formula & system & method & remark & removal energy (at the easiest site found, with any ligands taken from the surface) [eV] \\
\hline
initially clean Ag(100) after adsorption of 18.1 Cl atoms per nm² & removal of one surface atom as Ag(g), 1.33 nm² cell & r2SCAN+rVV10 & not checked against measurements; a rebuilt layer, which a real surface needn't reach; an upper bound & 4.20 \\
initially clean Ni(111) after adsorption of 19.2 Cl atoms per nm² & removal of one surface atom as NiCl2(g), 0.62 nm² cell & r2SCAN+rVV10 & not checked against measurements; a lower structure may exist; a rebuilt layer, which a real surface needn't reach; an upper bound; its electronic state is in doubt & 2.69 \\
H-terminated Si(110) (one H per top Si atom) with 9.6 H per nm² replaced by Br & removal of one surface atom as SiBr2(g), 1.25 nm² cell & r2SCAN+rVV10 & not checked against measurements; a rebuilt layer, which a real surface needn't reach; an upper bound & 4.15 \\
reconstructed hydroxylated (0001) surface of hexagonal La$_2$O$_3$, carrying OH groups, following adsorption of 3.3 HCl per nm² & removal of one surface atom as H2O(g), 1.20 nm² cell & r2SCAN+rVV10 & not checked against measurements; a rebuilt layer, which a real surface needn't reach; an upper bound & 1.52 \\
Cl/InP(110) with 2.7 Cl atoms nm⁻² adsorbed on the originally clean surface & removal of one surface atom as PCl3(g), 1.47 nm² cell & HSE06//r2SCAN+rVV10 & not checked against measurements; a rebuilt layer, which a real surface needn't reach; an upper bound & 3.91 \\
initially bare amorphous InGaZnO$_4$ surface at an adsorbed HBr coverage of 3.4 nm⁻² & removal of one surface atom as GaBr3(g), 1.16 nm² cell & HSE06//r2SCAN+rVV10 & not checked against measurements; a rebuilt layer, which a real surface needn't reach; an upper bound; one patch of a glass that a learned potential made & 4.71 \\
initially clean Cu(110) after adsorption of 2.8 O atoms per nm² & removal of one surface atom as CuO(g), 0.72 nm² cell & rev-vdW-DF2//r2SCAN+rVV10 & not checked against measurements; a rebuilt layer, which a real surface needn't reach; an upper bound & 5.69 \\
initially bare NiSi(010), in the setting Pnma, whose b is the shortest axis, after adsorbing 14.2 Br per nm² & removal of one surface atom as NiBr2(g), 1.13 nm² cell & rev-vdW-DF2//r2SCAN+rVV10 & not checked against measurements; a rebuilt layer, which a real surface needn't reach; an upper bound; the starting surface has a lower form & 2.97 \\
diamond(100)(2×1) + 7.9 H/nm², adsorbed on the bare symmetric-dimer surface & removal of one surface atom as CH2(g), 1.01 nm² cell & HSE06//r2SCAN+rVV10 & not checked against measurements; an upper bound; r2SCAN+rVV10's magnetism here may be an artefact & 10.45 \\
initially bare anatase TiO2(101), after adsorbing 7.8 HCl per nm² & removal of one surface atom as H2O(g), 1.16 nm² cell & r2SCAN+rVV10 & not checked against measurements; an upper bound & 0.65 \\
O-modified H:Si$_{0.5}$Ge$_{0.5}$(100)-(2×1) (1.6 O adsorbed per nm², initially one H per dimer atom) & removal of one surface atom as GeO(g), 1.23 nm² cell & RPBE//r2SCAN+rVV10 & not checked against measurements; a rebuilt layer, which a real surface needn't reach; an upper bound; one random arrangement of the alloy & 3.72 \\
initially clean Ru(0001) after adsorption of 15.9 Br atoms per nm² & removal of one surface atom as RuBr3(g), 0.76 nm² cell & rev-vdW-DF2//r2SCAN+rVV10 & not checked against measurements; a rebuilt layer, which a real surface needn't reach; an upper bound & 2.37 \\